r2SCAN run on HfRh/Al₂O₃ interface (remark: a learned potential made the glass; this method failed a lab check: effective work function on HfO₂) finished: effective work function = 3.95 eV
r2SCAN run on InIr/Al₂O₃ interface (remark: a learned potential made the glass; this method failed a lab check: effective work function on HfO₂) finished: effective work function = 4.23 eV